Computed values

crystal  symmetry  case  theory  remark  result
Cu2Al3  P-3m1  C at a vacancy of Cu near Cu on Al's site, replacing one 1a Al atom  r2SCAN + defect scattering theory  not checked against measurements; may depend on the cell's size  average residual resistivity per at.% over crystal directions, dilute limit 37.0 μΩ cm per at.%; dρ_0,a/dc (c → 0) 32.4 μΩ cm per at.%; Δρ0,c per at.% in the dilute limit 46.2 μΩ cm per at.%
MgO (magnesium oxide)  Fm-3m  sodium dopant on a magnesium site paired with a sodium dopant on a magnesium site, charge -1, spin 1/2, about C2v symmetry, nucleus: Na with 6 O at 2.21 to 2.30 Å, part of the defect, 2.3 Å from the atom with the most spin, mean of 2 alike  r2SCAN on HSE06 geometries  HSE06, which gave the structure, may spread the hole too far; the isotropic part lacks core polarization  a_iso(²³Na) -8.28 MHz; anisotropic ²³Na hyperfine constant b (A∥ = a + 2b) 2.14 MHz